With harmonic transition-state theory on r2SCAN+rVV10//rev-vdW-DF2, we obtain for the reaction Ru(Me-amd)2(CO)2* → Ru(Me-amd)2(CO)* + CO* on Ru(0001) precovered with 4.4 C2H5 per nm² (1.59 nm² cell, Me-amd: N,N'-dimethylacetamidinate) (remark: the same calculation in rev-vdW-DF2 missed its lab check on clean surfaces' barriers; the layer rearranges into a higher form than its reference, and a lower one may exist; the barrier may be too high, as the path starts above the reactants' lowest state; the search may have missed a lower arrangement of the layer; may be too fast, as any rise to the separated fragments isn't counted) a log10 of the forward rate constant in s⁻¹ at 200 °C of 6.6, a log10 of the forward rate constant in s⁻¹ at 300 °C of 7.7 and a log10 of the forward rate constant in s⁻¹ at 400 °C of 8.5. Calculations on a Zn atom (bonded to 3 O; to 4 O without the defect; 3.25 Å from the defect) at interstitial H (charge -1; as a hydroxyl; nearest metals In at 2.2 Å, In at 2.5 Å, Zn at 2.5 Å, In at 2.9 Å and Zn at 3.2 Å) in amorphous indium zinc oxide with an atomic In:Zn ratio of 2:1 with r²SCAN (remark: such values missed their lab check; a learned potential made the glass; it may ionize in a larger cell; metals trap two of the electrons, and in HSE06 such forms are almost never as stable as charge +1) yield a ⁶⁷Zn C_Q of 49.1 MHz and a η (EFG) of 0.33. Calculations on a Zn atom (bonded to 4 O; 3.29 Å from the defect) at an O vacancy (charge +2; the missing O was bonded to 4 Zn; nearest metals Zn at 1.7 Å, Zn at 2.4 Å, Zn at 2.7 Å, Zn at 2.9 Å and In at 3.1 Å) in amorphous indium zinc oxide with an atomic In:Zn ratio of 1:5 with HSE06 on r2SCAN geometries (remark: such values missed their lab check; a learned potential made the glass; includes a lasting rearrangement of the glass) yield a ⁶⁷Zn C_Q of 20.9 MHz. Calculations on an ordered monolayer of the phosphonic acid C6H2F5O3P (R-PO(OH)2 → RPO3H* + H*, R = pentafluorophenyl, H* on a surface anion) on bare monoclinic HfO2(-111) (2.29 molecules per nm², 1 per cell) with BEEF-vdW on rev-vdW-DF2 geometries (remark: this kind of calculation missed its lab check; such changes were mostly too negative; protons moved, so the layer isn't quite the equation's product) yield a work function shift relative to the uncoated surface, from the vacuum potential step in the absence of band bending of 0.06 eV. Calculations on Ga<sub>Zr</sub>–Ga<sub>Zr</sub> in m-ZrO<sub>2</sub> (charge -1, spin 1/2, about C1 symmetry, nucleus: Zr with 7 O at 2.03 to 2.29 Å, 2.2 Å from the atom with the most spin) with r2SCAN on HSE06 geometries (remark: this charge is never the stable one; the isotropic part lacks core polarization; in a test radical the isotropic part was over 25% off the all-electron value) yield a ⁹¹Zr anisotropic hyperfine coupling constant b (A∥ = a + 2b) of -1.26 MHz. With r²SCAN, we obtain for He trapped at a vacancy of C in TiC [Fm-3m] (He next to 6 Ti and 12 C) (remark: not checked against measurements) a binding energy of interstitial helium to the vacancy excluding ZPE (positive for attraction) of 3.00 eV and an E<sub>bind</sub>(He_i–vacancy) incl. ZPE (attraction positive) of 3.02 eV. Calculations on Mg on Mo's site in MoSi2 [I4/mmm] (rich limits set by the pure elements or spontaneous vacancies, ignoring other compounds) with RPBE on r2SCAN geometries (remark: not checked against measurements; may not be converged with the cell's size) yield a solution energy of Mg under Mo-rich conditions, relative to bulk Mg of 3.28 eV and a solution energy of Mg under Si-rich conditions, relative to bulk Mg of 1.90 eV. Calculations on the reaction O-WF5* + MeOH → O-WF4(OMe)* + HF (co-reactant's ligand exchange; following O-H* + WF6 → O-WF5* + HF; the grafted W is bonded to one O of the surface) on α-cristobalite SiO2(101) with 4.9 single silanols per nm² (1.63 nm² cell) with rev-vdW-DF2//r2SCAN+rVV10 (remark: r2SCAN+rVV10 missed its lab check on barriers) yield an energy barrier relative to the adsorbed reactants of 0.96 eV, a ΔE‡ relative to separated reactants of 0.16 eV and an E<sub>a</sub>,rev (from adsorbed products) of 0.82 eV. With PBEsol, we obtain for the band of the Si-H stretch of SiH bonded to three Si (2 modes per cell) beside the reacting site before the step SiH2Cl2(g) → SiHCl2* + H* (at two neighbouring top atoms (bare Si and bare Si)) on otherwise hydrogen-terminated Si(111) surface (1.2 nm² cell) a bond length averaged over the stretching bonds of 1.508 angstrom. With LDA, we obtain for polar orthorhombic Hf<sub>0.5</sub>Zr<sub>0.5</sub>O<sub>2</sub> (S.G. 29, Pca21), 1.56% O site vacancies, uncompensated ((001) film at 0% biaxial strain, one quasi-random Hf16Zr16O63 cell, uniform polarization reversal with the polar and spacer layers swapping roles) (remark: not checked against measurements) a polarization reversal barrier of 60.2 meV per formula unit, an energy difference between the reversed and initial states at fixed dopant positions of 7.0 meV per formula unit and a ferroelectric polarization P<sub>s</sub> along c, half of the total reversal 2P_s of 57.2 μC/cm2. With rev-vdW-DF2, we obtain for near-surface outward diffusion of atomic P in the Sc-terminated ScSi(010) slab (axes c < a < b, 1.7 P atoms/nm², from its most stable site 2.15 to 4.3 Å deep to that on the surface) (remark: not checked against measurements; run without spin, though it may be magnetic; the saddle leads to a state with a displaced host atom; not the effective barrier, as the route passes a lower minimum that would trap the atom) an E<sub>TS</sub> − E<sub>IS</sub> without zero-point energy of 0.88 eV. With optB88-vdW//rev-vdW-DF2, we obtain for Al(acac) adsorbed on Al-terminated Ni2Al3(10-11) (acac: acetylacetonate) (remark: the same calculation in rev-vdW-DF2 missed its lab check) a formation energy (reference phases: Al(s), CH<sub>4</sub>(g), H<sub>2</sub>O(g), H<sub>2</sub>(g)) of 1.93 eV.